First-principles data

r²SCAN+rVV10 run on HfPo₂ in No. 164 finished: net magnetic moment = 0.00 μB/atom
r2SCAN run on Mg₃NaSbO₆ in No. 5 finished: net magnetic moment = 0.00 μB/atom
r2SCAN run on IrRe in No. 51 finished: net magnetic moment = 0.00 μB/atom
r2SCAN run on KZr2Ir2Pt2AlAs2 in R-3m finished: net magnetic moment = 0.00 μB/atom
r2SCAN run on Hf₂CaLi₂N₄ in No. 166 finished: net magnetic moment = 0.00 μB/atom
r2SCAN run on Pt₃IrSi₂ in No. 122 finished: net magnetic moment = 0.00 μB/atom
r2SCAN run on Ga₁₁Cu₃Rh₅ in No. 160 finished: net magnetic moment = 0.00 μB/atom
r2SCAN run on BiSb₃O₆ in No. 2 finished: net magnetic moment = 0.00 μB/atom
r2SCAN run on Al₆Sc₄MgO₁₆ in No. 13 finished: net magnetic moment = 0.00 μB/atom
r2SCAN run on GaScY in No. 139 finished: net magnetic moment = 0.00 μB/atom
r2SCAN run on InLi in No. 221 finished: net magnetic moment = 0.00 μB/atom
r2SCAN run on rhombohedral ferric sulphate finished: net magnetic moment = 0.00 μB/atom
r²SCAN+rVV10 run on BaMg₃P₂O₁₂S in No. 147 finished: net magnetic moment = 0.00 μB/atom
r²SCAN+rVV10 run on SnCdNa₂S₄ in No. 82 finished: net magnetic moment = 0.00 μB/atom
r2SCAN run on PdMgTeO₆ in No. 163 finished: net magnetic moment = 0.00 μB/atom
r2SCAN run on InSr₃N₃ in No. 176 finished: net magnetic moment = 0.00 μB/atom
r²SCAN+rVV10 run on SbAs₃Te₆ in No. 11 finished: net magnetic moment = 0.00 μB/atom
r²SCAN+rVV10 run on Hg₅Os₃Re₂Ti₆ in No. 47 finished: net magnetic moment = 0.00 μB/atom
r2SCAN run on ThGe₃ in No. 63 finished: net magnetic moment = 0.00 μB/atom
r2SCAN run on beta-chromium(III) arsenate finished: net magnetic moment = 0.00 μB/atom
r²SCAN+rVV10 run on Rb₂P₃ in No. 69 finished: net magnetic moment = 0.00 μB/atom
r2SCAN run on Re₄TaN₃ in No. 187 finished: net magnetic moment = 0.00 μB/atom
r2SCAN run on Ba2ScWO5N in I4mm finished: net magnetic moment = 0.00 μB/atom
r2SCAN run on Hf3P2N2 in R-3m finished: net magnetic moment = 0.00 μB/atom